At the r2SCAN meta-GGA level, KLaHfZrO6 (space group Cm) (remark: doubtful: the cell and its end members may not have kept one structure) shows an energy of mixing from KLaZr2O6 and KLaHf2O6 in the C2/m structure of 0.295 meV/atom.